Calculated properties

PET-OMat-S (machine-learned potential) predicts that Hf2ZrMo3N6 (P-62m) has a V/N of 11.0 Å^3/atom.